Computed values

compound; space group; theory; net magnetization [Bohr magnetons per atom]
RaCeBr₄; C2/c; r2SCAN+U; 0.00
KMnP; P4/nmm; r2SCAN+rVV10; 0.00